## CaMg2NBi (P4/mmm)
LDA results
remark: doubtful: the cell and its end members may not have kept one structure
enthalpy of mixing ΔH_mix from the Pm-3m end members Ca3NBi and Mg3NBi: 6.964 meV atom⁻¹